{"compound": "MgGa₂(0001) slab", "space_group": "P6₃/mmc, No. 194", "system": "6.8 Å film", "method": "optB86b-vdW", "remark": "doubtful: it includes the strain energy of another functional's geometry", "specific surface energy [J/m^2]": 1.3}
{"compound": "Nb₃N(100) slab", "space_group": "Pnma, No. 62", "system": "5.5 Å film", "method": "PET-MAD-S 1.6 (machine-learned potential)", "specific surface energy [J/m^2]": 2.4}